Computed values

CsK₂YbP₂O₈ in P3̄m1, neutral K vacancy (V_K), 28 atoms/cell by r²SCAN (remark: 4f levels left out; 4f moments left out) => total magnetization of the cell 3 μB, maximum site-projected spin moment 0.461 μB
HfTaAg in P4/nmm, (100) surface, 13.5 Å film by r²SCAN => mean distance to the closest neighbouring atom 2.819 Å, film thickness (nucleus to nucleus) 12.06 Å, closest atom–atom distance 2.713 Å
Cr₃W₄CN₆ in P3m1 by HSE06 => electronic density of states near the Fermi level (within about 0.4 eV) 0.519 states/eV per atom
La₃Bi₂Te in P3̄m1, (112̄0) surface plane, d_slab = 6.9 Å by MACE-MPA-0 (machine-learned potential) => surface formation energy 0.75 J m-2
tiemannite (mercuric selenide), In incorporated on the Hg sublattice (In_Hg), 1-in-16 replacement by r²SCAN => a 6.202 Å, average bond length at the dopant site (4 nearest neighbors) 2.633 Å, relative change in volume per atom 0.887 %
LiInI4O12, Ti substituting for I (site 2 of 2) in a sheet, 1 in 8 by r²SCAN (remark: doubtful) => conduction band minimum below the vacuum level 5.44 eV
MoNi₃ in Pmmn, (001) surface plane, d_slab = 4.4 Å by HSE06 (remark: doubtful: it includes the strain energy of another functional's geometry) => surface formation energy 2.17 J m-2
magnesium metagermanate in P2₁/m, nanosheet, 1L nanosheet by rev-vdW-DF2 => heat of formation -2.25 eV atom⁻¹
Cu2Al2S3Te in C2, Se substituting for S (site 1 of 2), 1 in 12 by HSE06 => calculated width of the largest electronic gap close to EF 2.396 eV, calculated electronic gap between occupied and empty levels 2.396 eV
PdAuSnSb in P3m1 by SevenNet-l3i5 (machine-learned potential) => Hill shear modulus 15.48 GPa, polycrystalline Young's modulus (Hill) 43.82 GPa, single-crystal elastic constant C11 103.7 GPa, single-crystal elastic constant C12 79.95 GPa, single-crystal elastic constant C13 71.22 GPa, single-crystal elastic constant C33 126.2 GPa
Ba5Mg4Ga in P4/mmm, (110) surface, 8.8 Å film by SG4 => electronic density of states near the Fermi level (within about 0.2 eV) 1.124 states/eV per atom
LaNi2BiSb in P4/nmm, (100) surface, 9.1 Å film by MACE-MPA-0 (machine-learned potential) => surface formation energy 0.67 J m-2